Calculated properties

rhombohedral Ru5Al2 (R-3m) / r2SCAN / density of states within about 0.2 eV of the Fermi level 0.712 states/eV per atom / spin polarisation near the Fermi level 5.20 % / largest spin moment on one atom 1.507 μB
InAl4P4Sb (R3m) / SCAN (remark: doubtful: it includes the strain energy of another functional's geometry) / energy of formation -0.52 eV per atom
orthorhombic BaSr2CaS4 (Cmmm), biaxially strained by -2% in the (001) plane / MS0 / hole mass (harmonic mean over directions) 0.614 m_e / energy relative to the unstrained cell 7.898 meV/atom / mean in-plane stress, positive in tension -2.233 GPa
monoclinic Pt3AgRh4 (P2/m) / PET-OMat-S (machine-learned potential) / lowest optical phonon at the zone centre (negative if imaginary) 73.80 cm⁻¹
rhombohedral TiCuB (R-3m) / PET-OMat-S (machine-learned potential) / bulk modulus 147 GPa
hexagonal FeAl5 (P-62m), ferromagnetic (10-11) planes stacked antiferromagnetically / LDA (remark: doubtful: it includes the strain energy of another functional's geometry) / energy relative to the ferromagnetic start -0.71 meV per Fe atom
tetragonal UCoSb2 (P4/nmm) / HSE06 (remark: not the ground state) / density of states within about 0.2 eV of the Fermi level 0.452 states/eV per atom / spin polarisation near the Fermi level -14.94 % / largest spin moment on one atom 1.791 μB
rhombohedral Pb2CoTeO6 (R-3), under uniaxial strain of +3.6% in the [0001] direction / TASK / net moment 0.30 μB per atom